## Hf(OEt)4 adsorbed on amorphous SiO2 with 2.1 OSiMe3 and 2.1 OH per nm², coverage 0.69 per nm², intact
r²SCAN+rVV10 results
remark: not checked against measurements; one small patch, and a learned potential made the glass; counts from the monomer, though the vapour can be largely dimers; the surface is metastable, as it has a lower form
adsorption energy (negative if bound): -1.36 eV

## adsorbed PH3 on the distorted bare c-TaN(100) surface, associative (non-dissociative) adsorption at 0.65 nm⁻²
r²SCAN+rVV10 results
remark: this method missed its lab check; the thin slab distorts; the surface is metastable, as it has a lower form
adsorption energy (negative if bound): -1.00 eV

## trimethyl(pyrrolidino)silane adsorbed on Si0.5Ge0.5(100)-(2×1), with one H on each dimer atom, associative (non-dissociative) adsorption at 0.82 nm⁻²
r²SCAN+rVV10 results
remark: not checked against measurements; one random arrangement of the alloy
adsorption energy (negative if bound): -0.52 eV

## H2 adsorbed on bare amorphous InGaZnO4, coverage 0.86 per nm², intact
ωB97M-V//r²SCAN+rVV10 results
remark: not checked against measurements; one small patch, and a learned potential made the glass
adsorption energy (negative if bound): -0.21 eV

## H2O on β-Si3N4(0001) with 6.0 H atoms bonded to surface Si and 6.0 NH groups per nm², associative (non-dissociative) adsorption at 0.67 nm⁻²
rev-vdW-DF2//r²SCAN+rVV10 results
remark: not checked against measurements
adsorption energy (negative if bound): -0.36 eV

## COS adsorbed on bare CoSi2(111), ending in a Si-Co-Si trilayer, coverage 0.91 per nm², intact
rev-vdW-DF2 results
remark: not checked against measurements; at best metastable, as a reacted form is lower in r2SCAN+rVV10
adsorption energy (negative if bound): -1.05 eV

## atomic O adsorbed on hydroxylated anatase TiO2(001), with 4.7 terminal OH per nm², 0.78 adsorbates per nm²
RPA@PBEsol//r²SCAN+rVV10 results
remark: not checked against measurements; the real surface's reconstruction is left out; a bond of the surface opens
adsorption energy (negative if bound): -1.64 eV

## Ir(MeCp)(cod) adsorbed on Ir(111), cod: 1,5-cyclooctadiene
rev-vdW-DF2 results
remark: this method missed its lab check
adsorption energy (negative if bound): -1.29 eV
formation energy (against Ir(s), CH4(g) and H2(g)): 13.50 eV

## Al(Me-amd)(C2H5)2 surface species on Al/Rh-terminated RhAl(110), Me-amd: N,N'-dimethylacetamidinate
rev-vdW-DF2 results
remark: this method missed its lab check
adsorption energy (negative if bound): -1.79 eV
formation energy (against Al(s), CH4(g), NH3(g) and H2(g)): 4.35 eV

## HF(ads) on freestanding ML-MoS2, associative (non-dissociative) adsorption at 0.72 nm⁻²
r²SCAN+rVV10 results
remark: not checked against measurements
adsorption energy (negative if bound): -0.16 eV

## SiF(CH3)3 adsorbed on the Pt (111) facet
RPBE//rev-vdW-DF2 results
remark: the same calculation in rev-vdW-DF2 missed its lab check
adsorption energy (negative if bound): 0.31 eV
formation energy (against CH4(g), SiH4(g), HF(g) and H2(g)): 0.05 eV

## SiHMe3 adsorbed on Ge(100)-(2×1), with one Cl on each dimer atom, associative (non-dissociative) adsorption at 0.78 nm⁻²
ωB97M-V//r²SCAN+rVV10 results
remark: not checked against measurements
adsorption energy (negative if bound): -0.29 eV

## pyrrole adsorbed on bare α-MoO3(010), associative (non-dissociative) adsorption at 0.77 nm⁻²
r²SCAN+rVV10 results
remark: the gap nearly closes, so it's sensitive to the cell and method
adsorption energy (negative if bound): -0.50 eV

## Al(CH3)I2 adsorbed at the Al-terminated γ-TiAl(110) surface
r²SCAN+rVV10//rev-vdW-DF2 results
remark: the same calculation in rev-vdW-DF2 missed its lab check; some starts fell apart, so it may be short-lived; the slab's lower magnetic state isn't used
adsorption energy (negative if bound): -2.03 eV
formation energy (against Al(s), CH4(g), HI(g) and H2(g)): -3.35 eV

## SiH3 adsorbed on amorphous HfO2 with 6.7 OH per nm², coverage 0.84 per nm², intact
rev-vdW-DF2//r²SCAN+rVV10 results
remark: not checked against measurements; one small patch, and a learned potential made the glass
adsorption energy (negative if bound): -0.82 eV

## cyclic C(CHCH2)CHCHCHCHCH adsorbed on the Ru(10-15) surface
r²SCAN+rVV10//rev-vdW-DF2 results
remark: the same calculation in rev-vdW-DF2 missed its lab check
adsorption energy (negative if bound): -4.42 eV
formation energy (against CH4(g) and H2(g)): 5.70 eV

## Rh(C2H4)2(acac) adsorbed on Rh(111) precovered with 23.5 B per nm², 1.57 nm² cell, acac: acetylacetonate
rev-vdW-DF2 results
remark: this method missed its lab check on clean surfaces; an adsorbed state may be short-lived; the layer has a lower arrangement that the search missed; the search may have missed a lower arrangement of the layer
adsorption energy (negative if bound): -2.04 eV

## AlCl3 on clean InP(110), associative (non-dissociative) adsorption at 0.68 nm⁻²
r²SCAN+rVV10 results
remark: this method missed its lab check; counts from the monomer, though the vapour can be largely dimers
adsorption energy (negative if bound): -2.39 eV

## SiMe4 adsorbed on Si(110), with one H on each top Si atom, associative (non-dissociative) adsorption at 0.80 nm⁻²
r²SCAN+rVV10 results
remark: not checked against measurements
adsorption energy (negative if bound): -0.28 eV

## OCH3 adsorbed on the hydroxylated α-Al2O3 (0001) surface (15.3 bridging OH nm⁻²), associative (non-dissociative) adsorption at 0.73 nm⁻²
HSE06-D3//r²SCAN+rVV10 results
remark: not checked against measurements
adsorption energy (negative if bound): -0.46 eV

## AlCl3 adsorbed on the clean Ni(111) surface, associative (non-dissociative) adsorption at 1.20 nm⁻²
vdW-DF2 results
remark: the same calculation in r2SCAN+rVV10 missed its lab check; counts from the monomer, though the vapour can be largely dimers; at best metastable, as a reacted form is lower in r2SCAN+rVV10
adsorption energy (negative if bound): -1.07 eV

## TiCl4 on the fluorinated (111) surface of bixbyite Y2O3 carrying 9.3 F atoms per nm², associative (non-dissociative) adsorption at 0.52 nm⁻²
RPBE-D3//r²SCAN+rVV10 results
remark: not checked against measurements; one of several forms of this termination
adsorption energy (negative if bound): -1.63 eV

## hexafluoroacetylacetone (enol) adsorbed on bare β-Mo2N(001), coverage 0.69 per nm², intact
rev-vdW-DF2 results
remark: the same calculation in r2SCAN+rVV10 missed its lab check; the surface is metastable, as it has a lower form
adsorption energy (negative if bound): -3.53 eV

## Al(C2H5)3 on Cp-covered NiAl(110) (mixed Al/Ni termination, initially 3.0 Cp ligands per nm²), slab area 1.64 × 10⁻¹⁴ cm² per cell
RPBE//rev-vdW-DF2 results
remark: the same calculation in rev-vdW-DF2 missed its lab check on clean surfaces
adsorption energy (negative if bound): 0.24 eV